{"formula": "Co4PtTi", "sg": "F-43m", "xc": "MACE-MPA-0 (machine-learned potential)", "longitudinal speed of sound in a polycrystal [km/s]": 5.415, "transverse speed of sound in a polycrystal [km/s]": 2.757, "elastic Debye temperature [K]": 397.4}
{"formula": "C10H7As3", "sg": "P-1", "xc": "HSE06+D3", "calculated smallest direct gap [eV]": 2.266}
{"formula": "AuGaSc", "sg": "P-6m2", "xc": "LDA", "density of states within about 0.2 eV of the Fermi level [states/eV per atom]": 0.656, "mean Fermi velocity [10⁵ m/s]": 4.502}
{"formula": "PSU", "sg": "P4/nmm", "measured": "ordered moment = 1.6 μB (ZrSiS type, for U)", "xc": "r²SCAN", "elastic constant C13 [GPa]": 52.04, "elastic constant C33 [GPa]": 154.4, "elastic constant C44 [GPa]": 58.43, "largest spin moment on one atom [μB]": 2.216, "Poisson's ratio (Hill average)": 0.227, "longitudinal speed of sound in a polycrystal [km/s]": 4.596}
{"formula": "Ga2GeO5", "sg": "Cmcm", "xc": "GGA-PBEsol", "onset of strong absorption (10 per μm) [eV]": 4.189, "reflectance at 589 nm [%]": 12.07, "refractive index at 589 nm": 2.065, "extinction coefficient at 589 nm": 0.000, "refractive index at 193 nm": 2.274, "extinction coefficient at 193 nm": 0.617}
{"formula": "YCoZn4", "sg": "F-43m", "case": "at 5 GPa", "xc": "rSCAN", "hole mass (harmonic mean over directions) [m_e]": 0.206}
{"formula": "CaLaPTe", "sg": "R3m", "xc": "HSE12", "volume [Å³/atom]": 29.9}
{"formula": "AsGa6P2Sb3", "sg": "P3m1", "case": "(0001) biaxial strain, ε_∥ = +2%, ε_⊥ = 0", "xc": "GGA-PBEsol", "energy relative to the unstrained cell [meV/atom]": 9.038, "mean in-plane stress, positive in tension [GPa]": 2.776}
{"formula": "HgMnTe2", "sg": "P3m1", "case": "same cell size and shape as HgZnTe2", "xc": "LDA+SOC", "density of states within about 0.2 eV of the Fermi level [states/eV per atom]": 0.362, "mean Fermi velocity [10⁵ m/s]": 2.457, "largest spin moment on one atom [μB]": 4.128}
{"formula": "Cs2GeS4SnSr", "sg": "Cm", "xc": "mBJ", "hole mass (harmonic mean over directions) [m_e]": 0.775}
{"formula": "GeO5PbTi", "sg": "C2/c", "case": "P = 4 GPa", "xc": "r²SCAN", "calculated smallest direct gap [eV]": 2.169}
{"formula": "H2O6P2Zr", "sg": "P-3m1", "case": "biaxially strained by +0.8% in the (0001) plane", "xc": "HLE17", "remark": "doubtful", "mean electron mass [m_e]": 1.54}
{"formula": "HfNiSi3", "sg": "P2/m", "case": "-0.8% biaxial strain in the (100) plane", "xc": "SevenNet-l3i5 (machine-learned potential)", "volume [Å³/atom]": 14.7}
{"formula": "As4Ga6InSb3", "sg": "R3m", "xc": "HSE", "calculated band gap [eV]": 0.00}
{"formula": "CNaO5Pu", "sg": "P63/mmc", "xc": "PBEsol+SOC", "remark": "doubtful", "hole mass (harmonic mean over directions) [m_e]": 7.867}
{"formula": "C8H4Cr2Se8P2", "sg": "Cmce", "xc": "r2SCAN0", "calculated band gap [eV]": 2.35}